DFT results

When hexagonal BaMo6Se6 (space group No. 174) is calculated with r2SCAN meta-GGA, the orbital-resolved DOS at E_F for Ba 5d (eV⁻¹ per Ba atom) is 0.032, the orbital-resolved DOS at E_F for Mo 4d (eV⁻¹ per Mo atom) is 0.066 and the orbital-resolved DOS at E_F for Se 4p (eV⁻¹ per Se atom) is 0.011.
We ran r2SCAN meta-GGA on orthorhombic Sr2Rh3Ga5 (space group No. 72) and found that its orbital-resolved DOS at E_F for Sr 4d (eV⁻¹ per Sr atom) is 0.40, its orbital-resolved DOS at E_F for Rh 4d (eV⁻¹ per Rh atom) is 0.49, its orbital-resolved DOS at E_F for Ga 4s (eV⁻¹ per Ga atom) is 0.045 and its orbital-resolved DOS at E_F for Ga 4p (eV⁻¹ per Ga atom) is 0.45.
When tetragonal V2Ir9Pt (space group No. 123) is calculated with r2SCAN meta-GGA, the orbital-resolved DOS at E_F for V 3d (eV⁻¹ per V atom) is 0.77, the orbital-resolved DOS at E_F for Ir 5d (eV⁻¹ per Ir atom) is 0.66 and the orbital-resolved DOS at E_F for Pt 5d (eV⁻¹ per Pt atom) is 0.85.
We ran r2SCAN meta-GGA on Zr6NbRh2 (space group C2/m) and found that its orbital-resolved DOS at E_F for Zr 4d (eV⁻¹ per Zr atom) is 0.78, its orbital-resolved DOS at E_F for Nb 4d (eV⁻¹ per Nb atom) is 0.90 and its orbital-resolved DOS at E_F for Rh 4d (eV⁻¹ per Rh atom) is 0.31.
When monoclinic NiRuTe4 (space group No. 14) is calculated with r2SCAN meta-GGA, the orbital-resolved DOS at E_F for Ni 3d (eV⁻¹ per Ni atom) is 0.070, the orbital-resolved DOS at E_F for Ru 4d (eV⁻¹ per Ru atom) is 0.15, the orbital-resolved DOS at E_F for Te 5s (eV⁻¹ per Te atom) is 0.003 and the orbital-resolved DOS at E_F for Te 5p (eV⁻¹ per Te atom) is 0.069.
When tetragonal NiCu2Zn5 (space group No. 139) is calculated with r2SCAN meta-GGA, the orbital-resolved DOS at E_F for Ni 3d (eV⁻¹ per Ni atom) is 0.55, the orbital-resolved DOS at E_F for Cu 3d (eV⁻¹ per Cu atom) is 0.070 and the orbital-resolved DOS at E_F for Zn 3d (eV⁻¹ per Zn atom) is 0.007.
When monoclinic Sr6Pd2N (space group No. 14) is calculated with r2SCAN meta-GGA, the orbital-resolved DOS at E_F for Sr 4d (eV⁻¹ per Sr atom) is 0.43, the orbital-resolved DOS at E_F for Pd 4d (eV⁻¹ per Pd atom) is 0.061 and the orbital-resolved DOS at E_F for N 2p (eV⁻¹ per N atom) is 0.26.
We ran r2SCAN meta-GGA on tetragonal TaPd5As (space group No. 123) and found that its orbital-resolved DOS at E_F for Ta 5d (eV⁻¹ per Ta atom) is 1.37, its orbital-resolved DOS at E_F for Pd 4d (eV⁻¹ per Pd atom) is 0.28, its orbital-resolved DOS at E_F for As 4s (eV⁻¹ per As atom) is 0.096 and its orbital-resolved DOS at E_F for As 4p (eV⁻¹ per As atom) is 0.51.
When L12 scandium trialuminide (space group No. 221) is calculated with r2SCAN meta-GGA, the orbital-resolved DOS at E_F for Sc 3d (eV⁻¹ per Sc atom) is 0.51 and the orbital-resolved DOS at E_F for Al 3p (eV⁻¹ per Al atom) is 0.17.
We ran r2SCAN meta-GGA on AgAuZn5 (space group P4/mmm) and found that its orbital-resolved DOS at E_F for Ag 4d (eV⁻¹ per Ag atom) is 0.032, its orbital-resolved DOS at E_F for Au 5d (eV⁻¹ per Au atom) is 0.046 and its orbital-resolved DOS at E_F for Zn 3d (eV⁻¹ per Zn atom) is 0.005.
We ran r2SCAN meta-GGA on hexagonal Cr4AlSiC2 (space group No. 187) and found that its orbital-resolved DOS at E_F for Cr 3d (eV⁻¹ per Cr atom) is 0.74, its orbital-resolved DOS at E_F for Al 3p (eV⁻¹ per Al atom) is 0.056, its orbital-resolved DOS at E_F for Si 3p (eV⁻¹ per Si atom) is 0.12 and its orbital-resolved DOS at E_F for C 2p (eV⁻¹ per C atom) is 0.089.
We ran r2SCAN meta-GGA on tetragonal Ti5TaPt2 (space group No. 115) and found that its orbital-resolved DOS at E_F for Ti 3d (eV⁻¹ per Ti atom) is 0.78, its orbital-resolved DOS at E_F for Ta 5d (eV⁻¹ per Ta atom) is 0.69 and its orbital-resolved DOS at E_F for Pt 5d (eV⁻¹ per Pt atom) is 0.20.
We ran r2SCAN meta-GGA on hexagonal La3Mg3Ir2Au (space group No. 189) and found that its orbital-resolved DOS at E_F for La 5d (eV⁻¹ per La atom) is 1.03, its orbital-resolved DOS at E_F for La 4f (eV⁻¹ per La atom) is 0.11, its orbital-resolved DOS at E_F for Ir 5d (eV⁻¹ per Ir atom) is 0.31 and its orbital-resolved DOS at E_F for Au 5d (eV⁻¹ per Au atom) is 0.066.
When rhombohedral La2Ru3Si (space group No. 166) is calculated with r2SCAN meta-GGA, the orbital-resolved DOS at E_F for La 5d (eV⁻¹ per La atom) is 0.18, the orbital-resolved DOS at E_F for La 4f (eV⁻¹ per La atom) is 0.067, the orbital-resolved DOS at E_F for Ru 4d (eV⁻¹ per Ru atom) is 1.02 and the orbital-resolved DOS at E_F for Si 3p (eV⁻¹ per Si atom) is 0.20.
We ran r2SCAN meta-GGA on Sr2RuO4 (space group I41/acd) and found that its orbital-resolved DOS at E_F for Sr 4d (eV⁻¹ per Sr atom) is 0.028, its orbital-resolved DOS at E_F for Ru 4d (eV⁻¹ per Ru atom) is 0.99 and its orbital-resolved DOS at E_F for O 2p (eV⁻¹ per O atom) is 0.10.
When tetragonal CaZn3Al4 (space group No. 123) is calculated with r2SCAN meta-GGA, the orbital-resolved DOS at E_F for Ca 3d (eV⁻¹ per Ca atom) is 0.30, the orbital-resolved DOS at E_F for Zn 3d (eV⁻¹ per Zn atom) is 0.011 and the orbital-resolved DOS at E_F for Al 3p (eV⁻¹ per Al atom) is 0.29.